DFT results

Calculations on PdGaGeIrTe₂ [P2₁/c, #14] with r2SCAN+rVV10 yield a density of 9.44 g/cm³, an energy above competing phases of 38 meV/atom and a cohesive energy of 4.44 eV/atom.
Calculations on Ta2W9As [P4/nmm] with PBEsol yield a density of 18.15 g/cm³, an energy above competing phases of 66 meV/atom and a states at Fermi level of 0.31 per eV per atom.
With r2SCAN+rVV10, we obtain for CsScO2 [P4/nmm] a density of 4.62 g/cm³, an energy above competing phases of 3 meV/atom and a cohesive energy of 5.63 eV/atom.
With r2SCAN+rVV10, we obtain for CsRbSiTe3 [C2/m] a density of 4.16 g/cm³, an energy above competing phases of 6 meV/atom and a cohesive energy of 3.14 eV/atom.
Calculations on Mg2SnO4 [P4122] with r2SCAN yield a density of 4.76 g/cm³, an energy above competing phases of -11 meV/atom and a cohesive energy of 5.09 eV/atom. Experimentally, Mg2SnO4 (Fd-3m) has a density of 4.74 g/cm³.
With r2SCAN, we obtain for Cs₂SnO₃ [Cmc2₁, #36] a density of 4.70 g/cm³ and a cohesive energy of 3.87 eV/atom.
Calculations on InNbN₂ [P6₃/mmc, #194] with r2SCAN yield a density of 8.48 g/cm³, an energy above competing phases of 257 meV/atom and a cohesive energy of 5.08 eV/atom.
With r2SCAN+rVV10, we obtain for Zn₄N₂ClF [I4̄2m, #121] a density of 4.98 g/cm³, an energy above competing phases of 86 meV/atom and a cohesive energy of 3.09 eV/atom.
Calculations on La2Pd2Bi [P4/mbm] with r2SCAN yield a density of 9.11 g/cm³, an energy above competing phases of 71 meV/atom, a cohesive energy of 4.64 eV/atom and a states at Fermi level of 0.71 per eV per atom.
Calculations on Pd₂Cu [I4/mmm, #139] with r2SCAN yield a density of 11.07 g/cm³, an energy above competing phases of 0 meV/atom, a cohesive energy of 4.11 eV/atom and a states at Fermi level of 0.96 per eV per atom.
Calculations on PbSc₁₁Ga₄O₂₄ [P1, #1] with HSE06 yield a density of 4.89 g/cm³.
With r2SCAN, we obtain for half-Heusler YPdSb a density of 7.41 g/cm³, an energy above competing phases of -141 meV/atom and a cohesive energy of 4.83 eV/atom.
Calculations on Pd2S3 [Pmmn] with vdW-DF3-opt2 yield a density of 4.87 g/cm³, an energy above competing phases of 77 meV/atom and a states at Fermi level of 0.04 per eV per atom.
Calculations on Hf₄TaN₅ [I4/m, #87] with r2SCAN yield a density of 14.07 g/cm³, an energy above competing phases of 97 meV/atom, a cohesive energy of 7.44 eV/atom and a states at Fermi level of 0.22 per eV per atom.
With HSE06, we obtain for Lu₂Ti₆O₁₅ [Cmmm, #65] a density of 5.51 g/cm³ and an energy above competing phases of 188 meV/atom.
With rev-vdW-DF2, we obtain for Zn₇Sb₁₆TeF₆₄ [C2/m, #12] a density of 4.66 g/cm³ and an energy above competing phases of 48 meV/atom.